Computed values

rhombohedral Ti₄CrC₅ (R3̄m), -1.5% biaxial strain parallel to (0001); GGA-PBE; unit cell dimension a 2.978 angstrom; unit-cell parameter c 37.40 angstrom; mass density 5.263 g cm⁻³; average nearest-neighbor distance 2.111 angstrom; shortest Cr–neighbor distance in the first coordination shell 2.059 angstrom; longest Cr–neighbour distance in the first coordination sphere 2.059 angstrom
hexagonal WMoC₂ (P6₃/mmc), -0.75% biaxial strain parallel to (0001); GGA-PBEsol; ε_⊥ (normal to the (0001) plane) 0.335 %
orthorhombic HfTi₃Si₄ (Pmmn); SCAN (remark: doubtful: it includes the strain energy of another functional's geometry); heat of formation -0.5 eV/atom
α-V2O5 (Pmmn), +0.5% biaxial strain in the (100) plane; PET-OMat-S (machine-learned potential) (remark: doubtful: it relaxed to a cell whose proportions differ from the given one's by over 8%); strain energy E_s 0.172 meV/atom; ⟨σ_∥⟩ (tension positive) 0.393 GPa
VF2 (P42/mnm), -0.5% biaxial strain in the (001) plane; TPSS; maximum atom-resolved spin moment 2.680 Bohr magnetons
ε-GaTe (P-6m2); PBE+D3; heat of formation -0.4 eV/atom [observed: GaTe (C2/m): formation enthalpy = -78 kJ/mol (298 K, calorimetry)]
monoclinic CsRbCl₈ (Pc), biaxially strained by +1.5% in the (100) plane, cell otherwise fixed; HSE06@PBE; calculated minimum direct energy gap 3.882 eV
Li2TeO3 (Cc), -1% biaxial strain in the (100) plane; mBJ (remark: doubtful); directionally averaged hole effective mass (harmonic mean) 2.019 m_e